At the r2SCAN ΔSCF on r2SCAN+rVV10 geometries level, an N atom (bonded to 3 Al of the surface) of reacted NO (split into N (on Al) and O (on Al)) on Al(111) (clean surface) (coverage 0.91 per nm²) (remark: not checked against measurements; other products may be lower) shows a XPS chemical shift of N 1s vs. N bonded to 3 H in NH3(g) (adsorbate-free surface work function added) of -5.93 eV, an initial-state N 1s binding energy shift (vs. N bound to 3 H in gaseous NH3, work function of the adsorbate-free surface added) of -0.67 eV and a final-state (FS) term of the N 1s CLS (ref. N bound to 3 H in NH3 gas, adsorbate-free surface WF added) of -5.26 eV.
At the HSE06 on r2SCAN geometries level, an O atom (bonded to 2 Ga and 1 Zn; 2.42 Å from the defect) at an O vacancy holding two H (charge +2; as one H on metal and a hydroxyl; the missing O was bonded to 1 Ga and 3 Zn; nearest metals Ga at 1.7 Å, Zn at 2.1 Å, Zn at 2.3 Å, Zn at 2.9 Å and Ga at 3.4 Å) in a-Ga-Zn-O (cation ratio Ga:Zn = 1:2) (remark: such values missed their lab check; a learned potential made the glass) shows a ¹⁷O QCC (C_Q) of 5.67 MHz.
At the LAK on r2SCAN geometries level, a Zn atom (bonded to 4 O; 3.90 Å from the defect) at interstitial H (charge -1; as a hydroxyl; nearest metals Zn at 2.4 Å, Zn at 2.5 Å, Zn at 2.6 Å, Zn at 2.6 Å and Zn at 2.8 Å) in amorphous Ga-Zn oxide (Ga:Zn = 1:5) (remark: such values missed their lab check; a learned potential made the glass; it may ionize in a larger cell; metals trap two of the electrons, and in HSE06 such forms are almost never as stable as charge +1; includes a lasting rearrangement of the glass; the sign means little, as η is near 1) shows a zinc-67 quadrupolar coupling C_Q of 24.7 MHz.
According to RPBE//rev-vdW-DF2, the reaction TiCpCl3* + H* → TiCl3* + CpH* on Si-terminated C54-TiSi2(111) precovered with 13.9 H per nm² (1.36 nm² cell) (remark: the surface itself rearranges; the barrier may be too high, as the path starts above the reactants' lowest state; the layer rearranges into a higher form than its reference, and a lower one may exist; may include a further rebuilding of the surface; only an estimate, as no saddle converged; further bonds break past the saddle) has a transition-state energy relative to the separately adsorbed reactants of 4.56 eV.
At the ωB97M-V/C-PCM//B3LYP-D4 level, the aqueous cleavage of the Si-N bond of SiH3-NHSiH3 (a cluster model of hydrogen-rich nitride or polysilazane) by H3PO4 (3 further explicit waters, etchant at 1 mol/L, associative path) (remark: this method missed its lab check; rough, as its top isn't a saddle; ωB97M-V's Si-N barriers are far below those from measured etch rates) shows a free energy of activation ΔG_act (25 °C, max. rise from reactants or any prior minimum) of 58.1 kJ mol⁻¹ and a log10 of the reaction rate per bond in 1/s from the Eyring equation at 25 °C with 1 M etchant of 2.6.
At the r2SCAN+rVV10 level, a cluster of 3 Ag atoms on a MoSe2 monolayer (lowest heaped or upright form) (remark: the program warned about an electronic state) shows a minimum intra-cluster Ag-Ag bond length of 2.62 Å, a shortest interatomic distance to Se in the surface of 2.66 Å, a cluster charge by Bader (QTAIM) partitioning of 0.37 e, a total Hirshfeld spin moment of the cluster of 0.2 Bohr magnetons and a metal–support adhesion energy of the whole cluster, with the free cluster held in its adsorbed shape (positive if bound) of 1.78 eV.
According to RPBE//r2SCAN+rVV10, the reaction Si(OCH3)2* + CH3OH(g) → Si(OCH3)3* + H* (on O) at a top Si atom (originally bonded to 4 O) on a-SiO2 carrying 1.4 free OH nm⁻² (1.45 nm² cell) (remark: not checked against measurements; a state may be metastable; another Si also takes a fifth neighbour, which the equation doesn't show; one patch of a glass that a learned potential made; the site is in a strained three-membered ring; the surface is metastable, as it has a lower form) has a ΔE_rxn for the ligand-uptake step of -0.61 eV.
According to r2SCAN+rVV10//rev-vdW-DF2, the reaction Al(N(CH3)2)(Cp)* → Al(Cp)* + N(CH3)2* on Al/Cu-terminated θ-CuAl2(101) (remark: the same calculation in rev-vdW-DF2 missed its lab check) has an activation energy (E_a) relative to the adsorbed reactant state of 0.40 eV.